First-principles data

1. amorphous multicomponent oxide with In, Ga and Zn cations in a mole ratio of 2:3:1, O atom (bonded to 2 Ga and 1 Zn; 3.05 Å from the defect) at an O vacancy (charge 0; the missing O was bonded to 1 In and 2 Ga; nearest metals In at 1.4 Å, Ga at 2.0 Å, Ga at 2.5 Å, Zn at 3.5 Å and Ga at 3.5 Å): LAK on r2SCAN geometries (remark: such values missed their lab check; a learned potential made the glass) oxygen-17 quadrupolar coupling C_Q 4.96 MHz